Simulation summary

a t-ZrO₂ (001) slab in vacuum (P42/nmc, 6 cation layers) (1 adsorbed HCl per face per 26 Å² surface unit cell, indices based on a 3.6 × 3.6 × 5.2 Å unit cell) was studied in PBEsol on r2SCAN+rVV10 geometries (remark: not checked against measurements; the film left that phase as it relaxed, and what it became depends on the search; sensitive to the arrangement of H), where its vacuum-level difference ΔE_vac between the two sides (absolute value) equals 0.00 eV.
Within r2SCAN on r2SCAN+rVV10 geometries, a free-standing (110) film of 8 cation layers cut from polar orthorhombic (Pca21) HfO2 (polar axis c, with 3 NH3 taken up on each face per 36 Å² cell) (remark: not checked against measurements; some molecules are loosely bound and turn easily; sensitive to the arrangement of H) is found to have a vacuum-level difference ΔE_vac between the two sides (absolute value) of 0.01 eV.
Within r2SCAN+rVV10, a t-Hf₀.₅Zr₀.₅O₂ (001) slab in vacuum (P42/nmc, 6 cation layers) (indices in the a, b, c = 3.6, 3.6, 5.2 Å setting, Hf/Zr alternating plane by plane, after adsorption of 3 H₂O per side per 26 Å² cell) (remark: not checked against measurements; the film left that phase as it relaxed, and what it became depends on the search; some molecules are loosely bound and turn easily; sensitive to the arrangement of H) is found to have a vacuum-level difference ΔE_vac between the two sides (absolute value) of 0.00 eV.